First-principles data

r²SCAN run on Au8Zn2Mg (space group C2/m) finished: density of electronic states g(E) within roughly 0.4 eV on either side of the Fermi level = 0.238 states/eV per atom, Hill shear modulus = 30.44 GPa, E_Hill = 84.70 GPa, VRH Poisson's ratio = 0.391, longitudinal wave speed c_L in a polycrystal = 3.312 km s⁻¹, polycrystalline transverse sound velocity = 1.401 km s⁻¹
r²SCAN run on Ba3RuFe2O9 (space group P-3m1) (remark: doubtful: it includes the strain energy of another functional's geometry) finished: formation energy from the elements = -2.12 eV/atom
GGA-PBEsol run on Mg3Pb5S8 (space group R3m) finished: CBM effective mass = 0.66 m0
OFR2 run on Ti3Cu4SiGe (space group P-62m) (remark: doubtful: it includes the strain energy of another functional's geometry) finished: energy relative to the ordered P-6 structure = 1.272 meV atom⁻¹
HSE run on BaAg2AlTe4 (space group I-42m), lattice fixed to that of BaAg2AlSe4 finished: theoretical E_g = 0.00 eV
DFT-LDA run on HfW2S8 (space group P-3m1) (remark: doubtful) finished: CBM effective mass = 0.80 m0
r²SCAN run on Pb7Se3Te4 (space group R3m) finished: formation energy from the elements = -0.58 eV/atom
GGA-PBEsol run on RhPdNi2Ge2 (space group P4mm) finished: formation energy from the elements = -0.49 eV/atom
GAM run on CdHg2S2Se (space group Cmc21), under 1.5 GPa finished: average volume per atom = 28.3 Å^3/atom
GGA-PBEsol run on CuInSn2O6 (space group R3), -2% uniaxial strain parallel to [11-20] (remark: doubtful: the average over energy may be far from the value at the Fermi level itself, and can even change the other way) finished: density of electronic states g(E) within roughly 0.2 eV on either side of the Fermi level = 0.616 states/eV per atom
GGA-PBEsol run on In4NAs3 (space group P3m1), lattice fixed to that of In4NP3 finished: bulk elastic modulus = 92 GPa
rVV10 run on C12H4N4S3 (space group Pna21), at 4.5 GPa finished: lowest zone-center optical phonon frequency (negative if imaginary) = 31.06 1/cm
HSE06+D3(BJ) run on VPtS3Se (space group P3m1), spins alternating (0001) planes finished: theoretical E_g = 0.00 eV
r²SCAN run on Nb3VAs4Te4 (space group C2), under 6 GPa finished: density of electronic states g(E) within roughly 0.4 eV on either side of the Fermi level = 0.486 states/eV per atom, spin polarization near the Fermi level = 28.81 %, highest spin magnetic moment among all atomic sites = 1.890 μ_B
PBEsol+DMFT run on RuI3 (space group P-31m) finished: maximum long-time d-shell magnetic moment in the paramagnetic phase = 0.589 μ_B, maximum equal-time d-shell moment = 1.471 μ_B, m*/m_band = 1.622
EAM (force field) run on Ti5Co4Al (space group P4/mmm) (remark: doubtful: it relaxed to a cell whose proportions differ from the given one's by over 8%) finished: average volume per atom = 14.8 Å^3/atom
r²SCAN run on Ir4CoAl5 (space group P4/mmm), (001) plane strained biaxially by +2.4% finished: magnetic moment per atom = 0.06 μB/atom
HSE06+D3 run on C2N2Te2 (space group P212121), under 2 GPa finished: theoretical E_g (direct) = 2.991 eV
rVV10 run on C9H7N3OSe (space group P-1) (remark: without LO-TO splitting) finished: top zone-centre optical mode = 3222 1/cm
GGA-PBEsol run on Nb3VS8 (space group P-6m2) finished: magnetic moment per atom = 0.07 μB/atom
r²SCAN run on wurtzite ZnTe, (11-20) plane strained biaxially by +1.5% finished: CBM effective mass = 0.11 m0 [expt.: unstrained ZnTe (phase not stated): electron mass = 0.122 m_e (3.5 K, cyclotron resonance)]
PET-OMat-S (machine-learned potential) run on HgInAsSe (space group R3m), +3.38% shear strain between [1-100] and [11-20] finished: E_strain = 2.205 meV atom⁻¹, shear component of the stress tensor = 0.712 GPa
MACE-MPA-0+D3(BJ) (machine-learned potential) run on stannite Cu2ZnSnS4, +1.5% uniaxial strain parallel to [110] finished: E_strain = 1.037 meV atom⁻¹, uniaxial stress (tension positive) = 1.129 GPa
DFT-LDA run on HgPb4SSe4 (space group R3m) finished: directionally averaged hole effective mass (harmonic mean) = 0.562 m0